Calculated properties

r2SCAN with half a core hole run on a-GaZnO (Ga:Zn = 5:1), O atom (neighbours Ga at 1.82 Å (which has 4 O), Ga at 1.84 Å (4 O), Ga at 1.98 Å (5 O)), defect-free, melt-quenched sample 1, broadened by 1 eV, energy scale aligned to the experimental peak of ZnO (remark: such values missed their lab check; a learned potential made the glass) finished: O K-edge absorption onset at a cross section of 0.25 Mb = 532.86 eV, O K-edge absorption centroid position in the 528–548 eV window = 539.59 eV, O K-edge NEXAFS peak position (1st of 3) = 534.4 eV, E_peak (O K-edge XAS, 2nd of 3 peaks) = 537.6 eV, O K-edge photoabsorption peak location (no. 3 of 3) = 541.1 eV